Simulation summary

crystal; system; functional; remark; minimum segregation energy over all sites, relative to a substitutional site in bulk Al3Sc (negative if bound) [eV]
W substituting for Al at the Σ5 (210)[001] symmetric tilt grain boundary in L12 Al3Sc; one solute atom per 1.12 nm²; r²SCAN; not checked against measurements; -0.85